Simulation summary

amorphous mixed oxide of indium, gallium and zinc in the atomic proportions 1:3:6, In atom (bonded to 5 O at 2.05 to 2.35 Å), quenched, defect-free, sample ID 1; r2SCAN meta-GGA (remark: such values missed their lab check, which had only other elements; a learned potential made the glass); indium-115 quadrupolar coupling C_Q 240 MHz; asymmetry parameter η of the electric field gradient tensor 0.42
baddeleyite (zirconium oxide), C replacing O (C_O), charge +2, spin 1, on the O site with 3 Zr at a mean 2.09 Å, about C1 symmetry, nucleus: O with 4 Zr at 2.13 to 2.32 Å, 2.58 Å from the atom with the most spin; HSE06 hybrid DFT (remark: this charge is never the stable one; the ground state is unsure); p-orbital spin population in the atom's PAW sphere 0.024 electrons